Calculated properties

LDA gives Ni<sub>6</sub>Cu<sub>2</sub>AgIn<sub>3</sub> [P-6m2, No. 187] (remark: doubtful: it includes the strain energy of another functional's geometry) a ΔH<sub>mix</sub> relative to Ni<sub>2</sub>AgIn (P-6m2) and Ni<sub>2</sub>CuIn (P-6m2) of 12.82 meV per atom.